HSE06 on r²SCAN geometries gives an O atom (bonded to 1 In, 1 Ga and 1 Zn; 3.23 Å from the defect) at interstitial H (charge -1; as a hydroxyl; nearest metals Zn at 2.5 Å, In at 2.7 Å, In at 2.9 Å, Zn at 3.0 Å and In at 3.4 Å) in amorphous InGaZnO4 of low density (5.24 g/cm³) (remark: such values missed their lab check; a learned potential made the glass; the structure isn't a minimum in HSE06; it may ionize in a larger cell; metals trap two of the electrons, and in HSE06 such forms are almost never as stable as charge +1) a ¹⁷O NMR quadrupolar coupling parameter C_Q of -2.47 MHz.